Simulation summary

r2SCAN+rVV10 run on UNa4O5 [I4/m] finished: magnetic moment = 0.00 μB/atom
DFT (r2SCAN) run on YHfCoAs2 [P63mc] finished: density = 8.45 g/cm³, energy above competing phases = 41 meV/atom, cohesive energy = 5.37 eV/atom